crystal & symmetry & case & theory & result \\
\hline
monoclinic FeTi$_4$S$_8$ (iron titanium sulfide) & C2/m, No. 12 & (20$\bar{1}$) slab, outermost layer half a layer of Fe, subsurface 4 S & r2SCAN & outer atoms move out from slab middle (Fe) -0.59 Å \\
monoclinic Ba$_2$SiTe$_2$Se$_2$ & P2$_1$/m, No. 11 & (10$\bar{1}$) slab, outermost layer Ba, subsurface Te & r2SCAN+rVV10 & outer atoms move out from slab middle (Ba) -0.29 Å \\
L12 Fe3Ga & Pm-3m & (111) surface, ending in Fe3Ga over Fe3Ga & r2SCAN & outer atoms move out from slab middle (Fe) -0.06 Å; outer atoms move out from slab middle (Ga) 0.28 Å \\
hexagonal EuAuAs (europium gold arsenide) & P6$_3$/mmc, No. 194 & (10$\bar{1}$2) slab, outermost layer AuAs, subsurface 2 Eu & r2SCAN & outer atoms move out from slab middle (As) -0.11 Å; outer atoms move out from slab middle (Au) -0.32 Å \\
orthorhombic BaCaSi (barium calcium silicide) & Pnma, No. 62 & (100) slab, outermost layer Ba, subsurface Ca & r2SCAN & outer atoms move out from slab middle (Ba) -0.19 Å \\
monoclinic Zn$_2$MoO$_4$(TeO$_3$) & P2$_1$, No. 4 & (101) slab, outermost layer Zn, subsurface O & r2SCAN & outer atoms move out from slab middle (Zn) -0.53 Å \\
monoclinic BaGe$_2$F$_6$ & C2/c, No. 15 & (110) slab, outermost layer half a layer of F, subsurface GeF & r2SCAN & outer atoms move out from slab middle (F) -0.78 Å \\
B2 RhBe & - & (110) slab, outermost layer RhBe, subsurface RhBe & r2SCAN & outer atoms move out from slab middle (Rh) 0.01 Å; outer atoms move out from slab middle (Be) -0.15 Å \\
monoclinic Rb$_4$Fe$_2$O$_5$ (rubidium iron oxide) & C2/c, No. 15 & (010) slab, outermost layer Rb, subsurface Rb and 2 O & r2SCAN+U & outer atoms move out from slab middle (Rb) -0.40 Å \\
tetragonal Sr$_2$CuMnO$_3$S & P4/nmm, No. 129 & (100) slab, outermost layer Sr$_2$CuMnO$_3$S, subsurface Sr$_2$CuMnO$_3$S & r2SCAN & outer atoms move out from slab middle (Cu) -0.35 Å; outer atoms move out from slab middle (Mn) 0.09 Å; outer atoms move out from slab middle (S) 0.18 Å \\
tetragonal Y$_3$Co$_4$B$_4$N$_3$ & I4/mmm, No. 139 & (101) slab, outermost layer half a layer of Y, subsurface Co, B, N and Y & r2SCAN & outer atoms move out from slab middle (Y) -0.17 Å \\
MgCdZn2Te4 & I-42m & (001) surface, ending in half a plane of Zn over 2 Te & r2SCAN+rVV10 & outer atoms move out from slab middle (Zn) -1.39 Å \\
MgGa2GeN4 & I-42m & (001) surface, ending in half a plane of Ga over 2 N & r2SCAN & outer atoms move out from slab middle (Ga) -0.52 Å \\
PtCu2Zn & P4/mmm & (100) surface, ending in half a plane of CuZn over PtCu & r2SCAN & outer atoms move out from slab middle (Cu) -0.25 Å; outer atoms move out from slab middle (Zn) -0.15 Å \\
orthorhombic Ba(OH)$_2$·H$_2$O & Pmc2$_1$, No. 26 & (120) slab, outermost layer H, subsurface half a layer of O$_2$H$_2$, half a layer of O$_2$H$_2$, O, Ba, H and H & r2SCAN+rVV10 & outer atoms move out from slab middle (H) -0.49 Å \\
tetragonal MoSi$_2$ & - & (110) slab, outermost layer MoSi$_2$, subsurface MoSi$_2$ & r2SCAN & outer atoms move out from slab middle (Mo) -0.09 Å; outer atoms move out from slab middle (Si) -0.01 Å \\
tetragonal ordered Cd$_{0.5}$Zn$_{0.5}$Te & I$\bar{4}$2d, No. 122 & (102) slab, outermost layer Te, subsurface Cd$_2$Zn$_2$Te$_2$ & r2SCAN+rVV10 & outer atoms move out from slab middle (Te) 0.21 Å \\
triclinic SrSe$_2$O$_5$ & P$\bar{1}$, No. 2 & (001) slab, outermost layer O, subsurface Se & r2SCAN & outer atoms move out from slab middle (O) -0.29 Å \\
tetragonal Al$_2$S$_3$ & - & (112) slab, outermost layer half a layer of AlS$_2$, subsurface AlS$_2$ and S & r2SCAN & outer atoms move out from slab middle (Al) -0.45 Å \\
rhombohedral Pd$_3$Te$_2$ (palladium telluride) & R32, No. 155 & (10$\bar{1}$1) slab, outermost layer PdTe, subsurface Pd & r2SCAN & outer atoms move out from slab middle (Pd) -0.16 Å; outer atoms move out from slab middle (Te) 0.06 Å \\
monoclinic Y$_2$MnCrO$_6$ (yttrium manganese chromium oxide) & P2$_1$/c, No. 14 & (010) slab, outermost layer 2 O, subsurface Y, pattern: 2 of 2 that end so & r2SCAN+U & outer atoms move out from slab middle (O) -0.22 Å \\
Pd5In3 & Pbam & (010) surface, ending in half a plane of PdIn over Pd & r2SCAN & outer atoms move out from slab middle (Pd) -0.35 Å; outer atoms move out from slab middle (In) -0.01 Å \\
monoclinic Y$_3$Ni$_4$Al$_2$ intermetallic & C2/m, No. 12 & (010) slab, outermost layer Y$_3$Ni$_4$Al$_2$, subsurface Y$_3$Ni$_4$Al$_2$ & r2SCAN & outer atoms move out from slab middle (Al) -0.01 Å \\
Ni5Ge3 & C2/c & (001) surface, ending in half a plane of Ge over Ni & r2SCAN & outer atoms move out from slab middle (Ge) -0.13 Å \\